DFT results

Compound & Symmetry & Case & Theory & Remark & True interstitial energy above the ground-state configuration on a host lattice site [eV] \\
\hline
TiB$_{2}$ (titanium diboride) & P6/mmm, No. 191 & interstitial Sn ($\mathrm{Sn_{i}}$) diffusion & DFT (r2SCAN) & not checked against measurements & 2.71 \\
ZrB2 & P6/mmm & Pt migration by the interstitial mechanism & PBEsol on r2SCAN geometries & not checked against measurements & 3.90 \\